Simulation summary

bare (001) surface of the monoclinic polymorph of ZrO2, ordered monolayer of the amine C10H6F17N (R-NH2 → RNH2*, R = 1H,1H,2H,2H-perfluorodecyl)
functional: BEEF-vdW on rev-vdW-DF2 geometries
remark: not checked against measurements; the surface may rebuild to a lower form; a small difference, which magnifies errors; at one density or more, includes a rearrangement of the surface
reaction energy per added molecule (on going from 1.86 to 2.48 per nm², negative if favourable): -2.2 eV
reaction energy per added molecule (on going from 2.48 to 3.73 per nm², negative if favourable): -1.8 eV

diamond cubic Si, substitutional S atom next to a substitutional S atom, ground-state structure at each charge state q
functional: HSE06
change in formation energy at a hydrostatic volume change of -1.5% (charge +2, Fermi level at the valence band top): 10 meV
change in formation energy at a hydrostatic volume change of +1.5% (charge +2, Fermi level at the valence band top): -12 meV
change in formation energy at -2% biaxial strain in the (001) plane in the most favourable orientation (charge +2, Fermi level at the valence band top): 178 meV
change in formation energy at +2% biaxial strain in the (001) plane in the most favourable orientation (charge +2, Fermi level at the valence band top): 290 meV
change in formation energy at -1% strain under uniaxial stress along [110] in the most favourable orientation (charge +2, Fermi level at the valence band top): 80 meV
change in formation energy at +1% strain under uniaxial stress along [110] in the most favourable orientation (charge +2, Fermi level at the valence band top): 2 meV

amorphous indium tungsten oxide (In:W = 14:1 in atomic ratio) with interstitial hydrogen
functional: HISS
remark: a learned potential made the glass; not checked against measurements; single trapped electrons weren't searched, and may be lower in hybrids; some of its traps are shallow in r2SCAN, and may ionise in a larger cell
standard deviation over samples of the transition level (+1/-1, between each charge's most stable site): 0.19 eV

Cu(111) clean surface, reaction CCTBA → CO* + C11H10Co2O5* (dissociative adsorption), lateral cell area of 0.88 nm²
functional: r2SCAN+rVV10
remark: a bond of the adsorbed molecule has already changed
zero-point correction to the adsorption energy before reaction: -0.07 eV

hydroxylated w-ZnO(0001) with a bridging OH density of 5.6 nm⁻², band of the Mo-O stretch of OH bonded to Mo and Zn (mixed with the skeletal bend at Zn bonded to four O; one mode per cell) at the reacting site after the step O-H* + MoO2Cl2 → O-MoO2Cl* + HCl, A_cell = 1.1 nm²
functional: rev-vdW-DF2
remark: the slab has an unscreened polarization field; the product may have lower forms
mean length of the stretching bonds: 2.055 Å

substitutional F at the O site in amorphous InGaZnO4, mean over 6 sites with 1 In + 1 Ga + 1 Zn around the replaced O
functional: HSE06
remark: a learned potential made the glass; not checked against measurements; some of the neutral vacancies are shallow in r2SCAN, and may ionise in a larger cell
Fermi level, counted upwards from the conduction band minimum, at which the ion takes two electrons and parts into a neutral O vacancy and a distant ion (charge +1): 0.61 eV

Eu-doped m-Hf0.5Zr0.5O2 (P21/c), 12.5 cat% Eu, with 3.12% compensating O vacancies, fully relaxed Hf14Zr14Eu4O62 supercell, one special quasi-random structure
functional: r2SCAN
remark: not checked against measurements
shortest edge of the pseudocubic cell: 5.188 Å
middle edge of the pseudocubic cell: 5.239 Å
longest edge of the pseudocubic cell: 5.345 Å

a-InGaZnO (In:Ga:Zn = 3:2:1), O atom (bonded to 1 In and 2 Ga at 1.81 to 2.09 Å), defect-free, melt-quenched sample 4
functional: r2SCAN
remark: such values missed their lab check; a learned potential made the glass
quadrupole coupling C_Q of ¹⁷O: 6.41 MHz
field-gradient asymmetry η: 0.42

diamond-cubic Ge (Fd-3m), substitutional C atom next to a substitutional N atom, at the measured lattice, charge -2, spin 1/2, about C1 symmetry, nucleus: C with 1 N at 1.24 Å and 2 Ge at 2.05 to 2.10 Å, part of the defect, 4.3 Å from the atom with the most spin
functional: HSE06
remark: probably depends on the cell's size
principal ¹³C hyperfine value (smallest in size): 1.72 MHz
principal ¹³C hyperfine value (middle in size): 2.06 MHz
principal ¹³C hyperfine value (largest in size): 2.35 MHz
core-polarization part of the isotropic ¹³C hyperfine coupling: -0.14 MHz

reaction Ru(acac)2(CO)2* → Ru(acac)(CO)2* + acac* on Ru(0001) precovered with 3.8 NH per nm², 1.59 nm² cell, acac: acetylacetonate
functional: harmonic transition-state theory on RPBE//rev-vdW-DF2
remark: DFT didn't follow the whole path; may be too fast, as any rise to the separated fragments isn't counted; the reactant is unbound in this method, so this means little
log10 of the forward rate constant in s⁻¹ (200 °C): 5.7
log10 of the forward rate constant in s⁻¹ (300 °C): 7.1
log10 of the forward rate constant in s⁻¹ (400 °C): 8.1

clean W(110) surface, one impact of a neutral 50 eV Ar atom, incident angle 55° (0° = normal), undeflected path 1.28 Å from one W and 1.59 Å from a second, both in the topmost layer, sample at 0 K, frame with the highest force on the projectile
functional: PBEsol on r2SCAN geometries
remark: not checked against measurements; one trajectory, not a mean
potential energy (relative to the slab at rest and the projectile far away): 13.02 eV

hydroxylated tetragonal SrTiO3(001) surface with SrO termination in reconstructed form, carrying OH that bridge two Sr and lattice OH, after 1.7 HF per nm² have adsorbed, reaction HF(g) → HF(surface, split or whole), A = 1.21 nm² per surface cell
functional: r2SCAN+rVV10
remark: not checked against measurements
mean reaction energy (from zero up to this coverage): -1.84 eV
mean reaction energy (from 0.8 per nm² up to this coverage): -1.89 eV

a-InGaZnO (In:Ga:Zn = 2:1:3), Zn atom (bonded to 4 O; 3.43 Å from the defect) at an O vacancy (charge +2; the missing O was bonded to 1 In, 1 Ga and 2 Zn; nearest metals Zn at 2.2 Å, Ga at 2.3 Å, Zn at 2.4 Å, In at 2.6 Å and Zn at 3.4 Å)
functional: HSE06 on r2SCAN geometries
remark: such values missed their lab check; a learned potential made the glass; the sign means little, as η is near 1
quadrupole coupling C_Q of ⁶⁷Zn: 18.7 MHz

amorphous indium-zinc oxide (1:5 In:Zn), O atom (bonded to 2 In and 2 Zn; 3.07 Å from the defect) at an O vacancy holding one H (charge -1; as H on metal; the missing O was bonded to 1 In and 3 Zn; nearest metals Zn at 1.8 Å, Zn at 2.0 Å, Zn at 2.2 Å, In at 2.7 Å and Zn at 3.0 Å)
functional: HSE06 on r2SCAN geometries
remark: such values missed their lab check; a learned potential made the glass; it may ionize in a larger cell; metals trap two of the electrons, and in HSE06 such forms are almost never as stable as charge +1; includes a lasting rearrangement of the glass
quadrupole coupling C_Q of ¹⁷O: 2.18 MHz

nitrogen dangling bond with three Ga neighbours plus an added F atom, near the interface of SiO2 grown on the polar faces of Al0.25Ga0.75N, d = 1.1 Å into Al0.25Ga0.75N, interface 2: N-polar Al0.25Ga0.75N(000-1)/SiO2
functional: HISS
remark: one site in one model; the site was built around H, so may be tight; a lower structure may be missing; the passivant doesn't stay bonded at the defect; the defect moves or rebonds away from this site; not checked against measurements
binding energy (positive if bound) relative to a free F atom (charge -1 before and after): 2.11 eV
binding energy (positive if bound) relative to a free F atom (Fermi level at mid-gap of Al0.25Ga0.75N): 2.01 eV
binding energy (positive if bound) relative to a free F atom (Fermi level at the CBM of Al0.25Ga0.75N): 3.81 eV

Ta-terminated (0001) face of θ-TaN, ordered monolayer of the carboxylic acid C5H10O2 (R-COOH → RCOO* + ½ H2, R = butyl)
functional: r2SCAN+rVV10 on rev-vdW-DF2 geometries
remark: not checked against measurements; the uncoated surface has a lower, rebuilt form; a small difference, which magnifies errors; at one density or more, a carboxylate has bent over, and binds through its carbon too
reaction energy per added molecule (on going from 3.84 to 4.48 per nm², negative if favourable): -2.2 eV
reaction energy per added molecule (on going from 4.48 to 5.38 per nm², negative if favourable): -0.9 eV

InGaZnO4 in the R3m structure with 11.1% Pb occupancy of the In positions (dopant density 1.4×10²¹ cm⁻³), Ga/Zn layer-ordered crystal, periodic neutral dopants, pristine r2SCAN cell, no SOC
functional: LAK on r2SCAN geometries
remark: not checked against measurements; its carriers are neither clearly free nor bound
shift of the valence band edge on doping (aligned at the host's cores): 0.007 eV
spectral weight kept by the valence band edge: 99 %
share of the valence band edge on Pb: 0.0 %
spin splitting of the valence band edge (minority minus majority): 0.007 eV

ferroelectric orthorhombic HfO2, Ti dopant on a Hf site next to a Zr dopant on a Hf site, charge -2, spin 1, about C1 symmetry, nucleus: Hf with 7 O at 2.06 to 2.22 Å, 3.45 Å from the atom with the most spin
functional: HSE06
remark: the electron may be partly the host's own
net spin on the atom (in its Voronoi cell): 0.007 electrons
net d spin on the atom (in its PAW sphere): 0.006 electrons

alpha-cristobalite SiO2 (101) surface carrying 4.9 × 10¹⁴ single silanols/cm², band of the rock of CH3 bonded to N (the 2nd highest in wavenumber of 3 such; 3 modes per cell) at the reacting site after the step Ge-O-H* + Hf(NMe2)4 → Ge-O-Hf(NMe2)3* + HNMe2 (earlier: GeCl4 binds at O-H and loses Cl as HCl, then H2O replaces the grafted group's Cl with OH, releasing HCl (three times)), A_cell = 1.6 nm²
functional: rev-vdW-DF2
remark: not checked against measurements; the product may have lower forms
infrared intensity (per cell, field normal to the surface): 8.9 km/mol

zincblende AlAs (F-43m), vanadium dopant on an Al site, spin state with total moment 2 μB for defect charge 0 and 3 μB for defect charge -1
functional: HISS
remark: such values missed their lab check
emission width at 0 K (electron capture at charge 0): 0.17 eV
emission width at 0 K (hole capture at charge -1): 0.17 eV

W2C (P-31m), Ga on W's site
functional: optB86b-vdW on r2SCAN geometries
remark: not checked against measurements
solution energy (against bulk Ga and bulk W): 1.71 eV

Al(CH3)2Cp adsorbed on Al-terminated NiAl(100)
functional: RPBE//rev-vdW-DF2
remark: the same calculation in rev-vdW-DF2 missed its lab check; an adsorbate's ring lies on the surface, and has nearly left its metal
formation energy (against Al(CH3)2Cp(g)): -1.14 eV
formation energy (against Al(s), CH4(g) and H2(g)): 6.67 eV

a-InGaZnO (In:Ga:Zn = 1:3:6), O atom (neighbours Zn at 1.94 Å (which has 3 O), Ga at 1.94 Å (4 O), Ga at 1.97 Å (4 O), Zn at 2.37 Å (4 O); 2.0 Å from the defect) at an O vacancy (charge +2; the missing O was bonded to 2 Ga and 1 Zn; nearest metals Ga at 1.6 Å, Ga at 2.0 Å, Zn at 2.4 Å, Ga at 3.3 Å and Zn at 3.3 Å)
functional: HSE06 on r2SCAN geometries
remark: such values missed their lab check; a learned potential made the glass; includes a lasting rearrangement of the glass
quadrupole coupling C_Q of ¹⁷O: -4.62 MHz
field-gradient asymmetry η: 0.87

gaseous PhEt, name: ethylbenzene
functional: binary-encounter-Bethe (BEB) theory on G0W0 levels//ωB97X-D3(BJ)
remark: not checked against measurements
electron-impact ionization rate coefficient (Maxwellian electrons, kT = 2 eV): 6.2e-16 m³/s
electron-impact ionization rate coefficient (Maxwellian electrons, kT = 3 eV): 4.6e-15 m³/s
electron-impact ionization rate coefficient (Maxwellian electrons, kT = 5 eV): 2.8e-14 m³/s
electron-impact ionization rate coefficient (Maxwellian electrons, kT = 10 eV): 1.4e-13 m³/s